Calculated properties

When MoNbSe$_{2}$Te$_{2}$ [Cm, #8] is calculated with r2SCAN+D3(BJ), the a is 13.26 angstrom, the b-axis lattice constant is 3.511 angstrom, the lattice constant c is 6.081 angstrom, the ρ is 7.142 g/cm3, the mean NN distance is 2.610 angstrom and the interaxial angle β in the conventional cell is 98.73 degrees. When Zr4CuSe4S4 [F-43m] is calculated with r²SCAN, the a is 10.56 angstrom, the ρ is 4.925 g/cm3, the mean NN distance is 2.522 angstrom and the closest atom–atom distance is 2.333 angstrom.